Computed values

Compound & Symmetry & expt. & Functional & Formation energy [eV/atom] \\
\hline
BaTe2O7 & Imma, no. 74 & - & r2SCAN & -1.50 \\
MnMoBO4 & Pnma & - & r2SCAN+U & -2.25 \\
Sn2NbTe6 & P2/m, no. 10 & - & r2SCAN+rVV10 & -0.28 \\
Ca3(O3)(SeO3)3 & P1, no. 1 & CaSeO4 (phase not stated): formation enthalpy = -1120 kJ/mol & r2SCAN & -1.56 \\
BaFe2S4 & P4/nbm & - & r2SCAN & -1.18 \\
Ag2TaXeF11 & Cm & - & r2SCAN+rVV10 & -2.04 \\
Mn3FeIr2 & P1, no. 1 & - & r2SCAN & -0.28 \\
ScIn4N5 & I4/m & - & r2SCAN & -0.35 \\
Nb8C & P21/m, no. 11 & - & r2SCAN & -0.17 \\
Zr2TaW3C3 & P4/mmm, no. 123 & - & r2SCAN & -0.51 \\
Rh2GaAs & Pmn21, no. 31 & - & r2SCAN & -0.57 \\
Zn2Au2O3 & C2/m, no. 12 & - & r2SCAN & -0.90 \\